Simulation summary

* (Al$_{2}$O$_{3}$)$_{0.515}$(SiO$_{2}$)$_{0.318}$(HfO$_{2}$)$_{0.167}$ glass: r2SCAN+rVV10 (remark: a learned potential made the glass) mass density 3.745 g/cm3, E 134 GPa, mean cationic coordination number ⟨CN⟩ 4.61, mean bond length 1.814 Å, formation energy -3.21 eV per atom
* amorphous Fe66Co14Cr10Hf10: r²SCAN (remark: a learned potential made the glass) mass density 8.773 g/cm3, average number of nearest neighbors per atom 12.6, mean bond length 2.653 Å, formation energy 0.100 eV per atom
* Si$_{0.84}$Al$_{0.16}$O$_{0.75}$N$_{0.78}$ glass: r2SCAN+rVV10 (remark: a learned potential made the glass) mass density 2.824 g/cm3, E 176 GPa, mean cationic coordination number ⟨CN⟩ 4.07, mean bond length 1.718 Å, formation energy -1.94 eV per atom
* (SiO$_{2}$)$_{0.795}$(B$_{2}$O$_{3}$)$_{0.151}$(Li$_{2}$O)$_{0.054}$ glass: r2SCAN+rVV10 (remark: a learned potential made the glass) mass density 2.165 g/cm3, E 52.6 GPa, mean cationic coordination number ⟨CN⟩ 3.70, mean bond length 1.596 Å, formation energy -2.85 eV per atom
* Zr$_{0.34}$Si$_{0.26}$Hf$_{0.23}$Ba$_{0.17}$O$_{1.135}$N$_{0.463}$ glass: r2SCAN+rVV10 (remark: a learned potential made the glass) mass density 5.849 g/cm3, E 109 GPa, mean cationic coordination number ⟨CN⟩ 5.82, mean bond length 2.228 Å, formation energy -2.85 eV per atom
* amorphous Si86Al14 oxynitride with 81% N: r2SCAN+rVV10 (remark: a learned potential made the glass) mass density 2.994 g/cm3, E 215 GPa, mean cationic coordination number ⟨CN⟩ 4.05, mean bond length 1.744 Å, formation energy -1.42 eV per atom
* Zr$_{0.71}$Hf$_{0.29}$O$_{1.063}$N$_{0.624}$ glass: r2SCAN+rVV10 (remark: a learned potential made the glass) mass density 6.674 g/cm3, E 147 GPa, mean cationic coordination number ⟨CN⟩ 5.99, mean bond length 2.141 Å, formation energy -2.88 eV per atom
* Si$_{0.55}$Al$_{0.45}$O$_{1.06}$N$_{0.476}$ glass: r2SCAN+rVV10 (remark: a learned potential made the glass) mass density 2.918 g/cm3, E 158 GPa, mean cationic coordination number ⟨CN⟩ 4.22, mean bond length 1.754 Å, formation energy -2.40 eV per atom